Computed values

- Ag$_3$I$_2$ClBr$_6$ (space group C2/m, monoclinic): r2SCAN mean separation ⟨d⟩ between iodine and its 2 closest neighbors 2.728 angstrom, mean separation ⟨d⟩ between chlorine and its 2 closest neighbors 2.486 angstrom